{"formula": "monoclinic Zn₃HgSe₂STe", "sg": "Pm, #6", "xc": "HLE17", "direction-averaged hole mass mh (harmonic mean) [m0]": 0.323}
{"formula": "monoclinic cesium rubidium indium bromide CsRb₂InBr₄", "sg": "P2/m, #10", "xc": "TASK", "remark": "doubtful", "direction-averaged hole mass mh (harmonic mean) [m0]": 3.017}
{"formula": "rhombohedral CaGeIn₄O₈", "sg": "R3m, #160", "xc": "r2SCAN", "remark": "doubtful", "direction-averaged hole mass mh (harmonic mean) [m0]": 2.380}
{"formula": "orthorhombic RbAgH₂Br₄", "sg": "I222, #23", "xc": "r2SCAN", "remark": "doubtful", "direction-averaged hole mass mh (harmonic mean) [m0]": 1.980}
{"formula": "tetragonal lanthanum niobium vanadium oxide La₂NbVO₈", "sg": "I4̄m2, #119", "xc": "PBEsol", "remark": "doubtful", "direction-averaged hole mass mh (harmonic mean) [m0]": 1.664}
{"formula": "trigonal CsRbSF₆", "sg": "P3m1, #156", "xc": "HSE06", "remark": "doubtful", "direction-averaged hole mass mh (harmonic mean) [m0]": 3.140}
{"formula": "rhombohedral Ba₂SrB₂O₆", "sg": "R3̄m, #166", "xc": "TASK", "remark": "doubtful", "direction-averaged hole mass mh (harmonic mean) [m0]": 1.911}
{"formula": "Cd3Mg5S6Se2", "sg": "P3m1", "xc": "PBEsol", "direction-averaged hole mass mh (harmonic mean) [m0]": 0.425, "GH [GPa]": 17.07, "E_VRH [GPa]": 46.48, "elastic modulus C11 [GPa]": 80.76, "elastic modulus C12 [GPa]": 48.32}
{"formula": "monoclinic Be₂Zn₂Te₃S", "sg": "Cm, #8", "xc": "HLE17", "remark": "doubtful", "direction-averaged hole mass mh (harmonic mean) [m0]": 0.403}
{"formula": "rhombohedral magnesium mercury oxide MgHgO₂", "sg": "R3̄m, #166", "xc": "r2SCAN", "direction-averaged hole mass mh (harmonic mean) [m0]": 1.345, "GH [GPa]": 28.36, "E_VRH [GPa]": 78.30, "elastic modulus C11 [GPa]": 156.6, "elastic modulus C12 [GPa]": 51.07}
{"formula": "orthorhombic Ag₂CdGeS₂Se₂", "sg": "Fmm2, #42", "xc": "HLE17", "remark": "doubtful", "direction-averaged hole mass mh (harmonic mean) [m0]": 0.911}
{"formula": "monoclinic rubidium barium thorium telluride Rb₂BaThTe₄", "sg": "P2/m, #10", "xc": "r2SCAN+D3(BJ)-ATM+SOC", "direction-averaged hole mass mh (harmonic mean) [m0]": 0.577}
{"formula": "triclinic Cu₂TeI₅Br", "sg": "P1, #1", "xc": "r2SCAN+D3(BJ)", "remark": "doubtful", "direction-averaged hole mass mh (harmonic mean) [m0]": 0.676}
{"formula": "hexagonal CaZnOTe", "sg": "P6₃mc, #186", "xc": "r2SCAN", "direction-averaged hole mass mh (harmonic mean) [m0]": 0.331}
{"formula": "rhombohedral francium potassium iodide FrKI₂", "sg": "R3̄m, #166", "xc": "LDA", "direction-averaged hole mass mh (harmonic mean) [m0]": 1.125}
{"formula": "monoclinic Hg₃TeS₂", "sg": "C2, #5", "xc": "rVV10+U", "direction-averaged hole mass mh (harmonic mean) [m0]": 1.016}
{"formula": "rhombohedral BaMgS₂O₈", "sg": "R3̄, #148", "xc": "PBEsol", "remark": "doubtful", "direction-averaged hole mass mh (harmonic mean) [m0]": 2.798}
{"formula": "orthorhombic LuTiNO₂", "sg": "I2₁2₁2₁, #24", "xc": "PBEsol", "direction-averaged hole mass mh (harmonic mean) [m0]": 0.831}
{"formula": "cubic lithium zirconium ruthenium antimonide LiZrRuSb", "sg": "F4̄3m, #216", "xc": "PBEsol", "direction-averaged hole mass mh (harmonic mean) [m0]": 0.654, "GH [GPa]": 74.49, "E_VRH [GPa]": 191.3, "elastic modulus C11 [GPa]": 218.5, "elastic modulus C12 [GPa]": 112.2}
{"formula": "monoclinic Ac₄N₂O₂BrCl", "sg": "Cm, #8", "xc": "SG4", "remark": "doubtful", "direction-averaged hole mass mh (harmonic mean) [m0]": 3.119}
{"formula": "monoclinic InAl₃TeSe₃", "sg": "Cm, #8", "xc": "r2SCAN+D3(BJ)", "direction-averaged hole mass mh (harmonic mean) [m0]": 0.363, "highest zone-center phonon frequency of the computed cell [1/cm]": 429.8}
{"formula": "rhombohedral cesium lead antimonide CsPbSb", "sg": "R3m, #160", "xc": "r2SCAN", "direction-averaged hole mass mh (harmonic mean) [m0]": 0.285}
{"formula": "cubic intermetallic MgHfIrGa", "sg": "F4̄3m, #216", "xc": "r2SCAN", "direction-averaged hole mass mh (harmonic mean) [m0]": 0.534}
{"formula": "rhombohedral cesium potassium telluride CsKTe", "sg": "R3̄m, #166", "xc": "LDA", "remark": "doubtful", "direction-averaged hole mass mh (harmonic mean) [m0]": 2.954}
{"formula": "rhombohedral Cd₃BeS₃Te", "sg": "R3m, #160", "xc": "PBEsol", "remark": "doubtful", "direction-averaged hole mass mh (harmonic mean) [m0]": 0.411}
{"formula": "rhombohedral actinium indium selenide AcInSe₂", "sg": "R3̄m, #166", "xc": "PBEsol", "direction-averaged hole mass mh (harmonic mean) [m0]": 0.233, "GH [GPa]": 17.15, "E_VRH [GPa]": 44.56, "elastic modulus C11 [GPa]": 62.24, "elastic modulus C12 [GPa]": 22.42}
{"formula": "rhombohedral lead calcium sulfide PbCaS₂", "sg": "R3̄m, #166", "xc": "PBEsol+D3", "direction-averaged hole mass mh (harmonic mean) [m0]": 0.299}
{"formula": "trigonal SnSi₅C₆", "sg": "P31m, #157", "xc": "mBEEF", "direction-averaged hole mass mh (harmonic mean) [m0]": 0.645}
{"formula": "monoclinic strontium calcium tin sulfide SrCaSn₂S₄", "sg": "P2/m, #10", "xc": "r2SCAN", "direction-averaged hole mass mh (harmonic mean) [m0]": 0.337, "highest zone-center phonon frequency of the computed cell [1/cm]": 252.5}
{"formula": "trigonal lithium aluminum selenide", "sg": "P3̄m1, #164", "xc": "LDA (VWN)", "direction-averaged hole mass mh (harmonic mean) [m0]": 0.466}
{"formula": "Cu2ZrS3", "sg": "C2/m", "xc": "HISS", "direction-averaged hole mass mh (harmonic mean) [m0]": 0.788}
{"formula": "trigonal beryllium cadmium mercury selenide BeCdHgSe₃", "sg": "P3m1, #156", "xc": "WC", "remark": "doubtful: the gap is so narrow that the bands may be inverted", "direction-averaged hole mass mh (harmonic mean) [m0]": 0.090}